Simulation summary

Task: estimate the PBE0-D3(BJ)//ωB97X-D3(BJ) result for the gas-phase protolysis Rh(CH2CHCH2)3 + HCOOH → Rh(CH2CHCH2)2(HCOO) + CH3CHCH2 (remark: the same calculation in ωB97M-V missed its lab check on transition metals' reaction enthalpies).
Answer: enthalpy change of the reaction at 298 K -33.1 kJ/mol

Q: What does ωB97M-V//ωB97X-D3(BJ) give for the oxidative addition RuH2(PF3)3(g) + H2(g) → RuH4(PF3)3(g) (remark: this method missed its lab check on transition metals' reaction enthalpies; a species has a lower, rearranged form)?
A: The enthalpy change of the reaction at 298 K is -63.5 kJ/mol, the Gibbs free energy change for the reaction at 100 °C and 1 bar is -18.3 kJ/mol, the Gibbs free energy change for the reaction at 200 °C and 1 bar is -5.9 kJ/mol, the Gibbs free energy change for the reaction at 300 °C and 1 bar is 6.6 kJ/mol and the Gibbs free energy change for the reaction at 400 °C and 1 bar is 19.1 kJ/mol.

Task: estimate the r²SCAN-D4//PBE0-D3(BJ) result for the gas-phase reaction GeCl3(OtBu) → GeCl3(OH) + Me2C=CH2 (remark: not checked against measurements).
Answer: reaction enthalpy ΔHr at T = 298 K 65.6 kJ/mol

Q: What does r²SCAN-D4//PBE0-D3(BJ) give for the gas-phase reaction SiBr3N(CH3)2 → SiBr2N(CH3)2 + Br (remark: not checked against measurements)?
A: The reaction enthalpy ΔrH at T = 298 K is 361.3 kJ/mol.

Q: What does ωB97M-V//PBE0-D3(BJ) give for the gas-phase reaction SiMe3(OEt) → SiMe3(OH) + C2H4 (remark: not checked against measurements)?
A: The reaction enthalpy ΔHr at T = 298 K is 57.3 kJ/mol, the reaction free energy at 298 K and 1 bar is 10 kJ/mol, the reaction free energy at 500 K and 1 bar is -24 kJ/mol and the reaction free energy at 700 K and 1 bar is -59 kJ/mol.

Task: estimate the r²SCAN-D4//ωB97X-D3(BJ) result for the gas-phase silylation SiH2Cl2 + SiH2Cl2 → SiHCl2SiHCl2 + H2 (remark: not checked against measurements).
Answer: enthalpy change of the reaction at 298 K 10.8 kJ/mol

Q: What does ωB97M-V//PBE0-D3(BJ) give for the gas-phase reaction WOBr4 + SiH4 → W(O)HBr3 + SiH3Br (remark: not checked against measurements)?
A: The reaction enthalpy ΔHr at T = 298 K is -21.8 kJ/mol, the reaction free energy at 298 K and 1 bar is -31 kJ/mol, the reaction free energy at 500 K and 1 bar is -38 kJ/mol and the reaction free energy at 700 K and 1 bar is -45 kJ/mol.

Task: estimate the CCSD(T)//ωB97X-D3(BJ) result for the gas-phase insertion MoO2F2 + SiH2 → MoO2(SiH2F)F (remark: the same calculation in ωB97M-V missed its lab check on transition metals' reaction enthalpies; a species has a lower, rearranged form).
Answer: enthalpy change of the reaction at 298 K -237.0 kJ/mol